Simulation summary

Zn<sub>6</sub>S<sub>5</sub>Se [P3m1, trigonal], neutral zinc-site vacancy (site 5 of 6), 36-atom cell by GGA-PBE (remark: doubtful: the moment doesn't fit the electron count, so bands are partly filled on this k-mesh) => M<sub>tot</sub> per cell 0.538 μB, max. atomic spin moment m<sub>s</sub> 0.072 μB
OsSi [R3, rhombohedral], neutral silicon-site vacancy (4-fold site), under +1% of biaxial strain in the (111) plane, 32-atom cell by GGA-PBE (remark: doubtful) => M<sub>tot</sub> per cell 0.264 μB, max. atomic spin moment m<sub>s</sub> 0.062 μB
BaH<sub>2</sub> [Fm-3m, cubic], potassium replacing barium, 1 in 16 by optB88-vdW (remark: doubtful: the moment doesn't fit the electron count, so bands are partly filled on this k-mesh) => M<sub>tot</sub> per cell 0.749 μB, max. atomic spin moment m<sub>s</sub> 0.021 μB
α-cristobalite SiO<sub>2</sub>, gallium replacing silicon, 12.5% Ga by GGA-PBEsol (remark: doubtful) => M<sub>tot</sub> per cell 0.002 μB, max. atomic spin moment m<sub>s</sub> 0.001 μB